r2SCAN+rVV10 gives orthorhombic Au$_2$HgAs$_2$ (Cmcm, #63) a bulk modulus B of 63 GPa.